Computed values

With r2SCAN+rVV10, we obtain for a gain peak (mostly the Si-H stretch of SiH2 bonded to two O; the higher in wavenumber of 2 such) in the infrared difference spectrum (after less before, reacting groups only, field normal to the surface, 20 cm-1 line width) of the step O-SiH3* + H2O → O-SiH2(OH)* + H2 (earlier: SiH3(NiPr2) binds at O-H and loses NiPr2 as HNiPr2) on Q³ α-cristobalite SiO2(101) surface (4.9 SiOH nm⁻²) (1.6 nm² surface cell) (remark: not checked against measurements; the product may have lower forms) an infrared intensity gained (per cell, as that of one line of the same height) of 19 km/mol.